Calculated properties

[HSE06+rVV10 on r²SCAN+rVV10 geometries] one Hf atom on free-standing monolayer 1H-WSe2 with a vacancy of one W and all its six Se neighbours, where it lands, in a periodic sheet of 74 atoms: HOMO level, with the atom-side vacuum level as zero = -5.56 eV, lowest unoccupied molecular orbital (LUMO) energy with respect to the vacuum on the atom's side of the sheet = -5.14 eV
[r²SCAN+rVV10] single Nb atom on Se-deficient freestanding monolayer 1H-WSe2, two neighbouring Se atoms removed from the top surface, relaxed adsorption geometry, approach from above, periodic sheet of 79 atoms: HOMO level, with the atom-side vacuum level as zero = -4.56 eV, lowest unoccupied molecular orbital (LUMO) energy with respect to the vacuum on the atom's side of the sheet = -4.10 eV
[r²SCAN+rVV10] one Bi atom on substrate-free monolayer 1H-MoSe2 with an isolated O_Se point defect in the top Se sublayer, relaxed adsorption geometry, approach from above, periodic sheet of 81 atoms: HOMO level, with the atom-side vacuum level as zero = -5.13 eV, lowest unoccupied molecular orbital (LUMO) energy with respect to the vacuum on the atom's side of the sheet = -4.07 eV